Calculated properties

Compound	Symmetry	Functional	Result
NbBa2Li3N4	C2/c	r²SCAN	phonon contribution to the Helmholtz free energy (T = 50 K) 60 meV per atom; phonon contribution to the Helmholtz free energy (T = 100 K) 57 meV per atom; phonon contribution to the Helmholtz free energy (T = 200 K) 45 meV per atom; phonon contribution to the Helmholtz free energy (T = 298 K) 24 meV per atom; phonon contribution to the Helmholtz free energy (T = 600 K) -76 meV per atom; phonon contribution to the Helmholtz free energy (T = 1000 K) -264 meV per atom
layered perovskite Ti3La2K2O10	-	r²SCAN	frequency ω of the strongest infrared-active mode 43 1/cm; integrated molar absorption coefficient of the strongest IR band 4630 km/mol; ΣI_IR 22219 km/mol; highest polar LO phonon frequency 884 1/cm